Computed values

Calculations on Gd₅Si₄ [Pnma] with DFT-r2SCAN yield a magnetization of 2.05 T and a spin polarisation at the Fermi level of 100 %. In the lab, Gd5Si4 (Pnma) shows a saturation moment per atom of 4.02 μB (maximum observed, may be below full saturation).

With r2SCAN+rVV10, we obtain for Sr11Bi10 [I4/mmm] a magnetization of 0.012 T and a spin polarisation at the Fermi level of 13 %.

With DFT-r2SCAN, we obtain for MgNiIrGa [F4̄3m] a magnetization of 0.068 T and a spin polarisation at the Fermi level of 30 %.

Calculations on Fe₃Co₄ [I4/mmm] with DFT-r2SCAN yield a magnetization of 2.35 T and a spin polarisation at the Fermi level of -26 %.

Calculations on Sr₈AsN₄ [C2/m] with r2SCAN+rVV10 yield a magnetization of 0.019 T and a spin polarisation at the Fermi level of 23 %.

Calculations on FePd₂Ag [R3m] with DFT-r2SCAN yield a magnetization of 0.72 T and a spin polarisation at the Fermi level of -52 %.

Calculations on Li2AgZnF8 [Cmmm] with DFT-r2SCAN yield a magnetization of 0.13 T and a spin polarisation at the Fermi level of -16 %.

Calculations on CaTiF5 [C2/c] with r2SCAN+U yield a magnetization of 0.11 T.

With r2SCAN+rVV10, we obtain for C₈H₁₆Cl₂O₄Pu [P1̄] a magnetization of 0.073 T.

Calculations on Pd₅Pt [C2/m] with DFT-r2SCAN yield a magnetization of 0.31 T and a spin polarisation at the Fermi level of -53 %.

Calculations on V₃O₄F₂ [P1̄] with r2SCAN+U yield a magnetization of 0.61 T and a spin polarisation at the Fermi level of 100 %.

With DFT-r2SCAN, we obtain for Sr2GaTcO6 [Fm-3m] a magnetization of 0.20 T and a spin polarisation at the Fermi level of 100 %.

With DFT-r2SCAN, we obtain for La₃Co₇Pd₂ [R3̄m] a magnetization of 0.11 T and a spin polarisation at the Fermi level of -25 %.

Calculations on Rb3PuBr6 [P21/c] with r2SCAN+U yield a magnetization of 0.14 T.

Calculations on TiMn₂Rh₃ [Cmmm] with DFT-r2SCAN yield a magnetization of 1.26 T and a spin polarisation at the Fermi level of 41 %.

With DFT-r2SCAN, we obtain for Mg₄TiPt₅ [P4/mmm] a magnetization of 0.052 T and a spin polarisation at the Fermi level of 12 %.

With DFT-r2SCAN, we obtain for Fe₁₀Al₆B [P3̄1m] a magnetization of 1.30 T and a spin polarisation at the Fermi level of -50 %.

Calculations on Ba₄CeRh₃O₁₂ [C2/m] with DFT-r2SCAN yield a magnetization of 0.039 T and a spin polarisation at the Fermi level of -65 %.

Calculations on CrRuF₆ [R3̄] with r2SCAN+U yield a magnetization of 0.24 T.

With DFT-r2SCAN, we obtain for CrPt6In [P4/mmm] a magnetization of 0.26 T and a spin polarisation at the Fermi level of 45 %.

Calculations on Ti₅Mo₂Rh [Pbam] with DFT-r2SCAN yield a magnetization of 0.10 T and a spin polarisation at the Fermi level of 32 %.

With DFT-r2SCAN, we obtain for LiPa₉O₂₀ [P1̄] a magnetization of 0.17 T and a spin polarisation at the Fermi level of 100 %.

With r2SCAN+U, we obtain for Cs2RbCrOF5 [Fmm2] a magnetization of 0.12 T.

With DFT-r2SCAN, we obtain for Ni₁₂AlSn₃ [P4/mmm] a magnetization of 0.081 T and a spin polarisation at the Fermi level of -51 %.

Calculations on Ag6MnBr12 [R-3] with r2SCAN+U+rVV10 yield a magnetization of 0.087 T and a spin polarisation at the Fermi level of 17 %.

Calculations on Ba5Ag2Ga [I4/mcm] with DFT-r2SCAN yield a magnetization of 0.014 T and a spin polarisation at the Fermi level of 9 %.

With r2SCAN+rVV10, we obtain for Fr₂RuBr₆ [Fm3̄m] a magnetization of 0.076 T.

With DFT-r2SCAN, we obtain for Ti₁₂CuIn₃ [P4/mmm] a magnetization of 0.11 T and a spin polarisation at the Fermi level of -7 %.

Calculations on ThNpS₂ [R3̄m] with DFT-r2SCAN yield a magnetization of 0.51 T and a spin polarisation at the Fermi level of 7 %.

Calculations on CsNp(PO₄)₂ [P3̄] with DFT-r2SCAN yield a magnetization of 0.11 T.

With r2SCAN+rVV10, we obtain for CrTeS [R3̄m] a magnetization of 0.45 T and a spin polarisation at the Fermi level of 43 %.

With DFT-r2SCAN, we obtain for Sc₅Ge₂Sb₂ [Cmce] a magnetization of 0.037 T and a spin polarisation at the Fermi level of 27 %.